DFT results

| Formula | Space group | Theory | Bulk modulus [GPa] |
|---|---|---|---|
| Ta6AuPd | #200 | SevenNet-l3i5 (machine-learned potential) | 204 |